Crystal & Case & Theory & Activation barrier from the adsorbed reactant [eV] & Energy of the transition state relative to the gas-phase reactant [eV] & Energy of the transition state less that on the clean surface, both relative to the gas [eV] \\
\hline
*MoO2Cl2 → *MoOCl2 + *O on Mo(110) predosed with zinc to 14.3 atoms nm⁻² & lateral cell area: 1.12 nm² & RPBE//rev-vdW-DF2 & 1.44 & 1.48 & 4.28 \\